DFT results

Within GW (G0W0 from LDA), Cu₃LiO₂ (R3̄m) is found to have a calculated band gap Eg of 2.2 eV.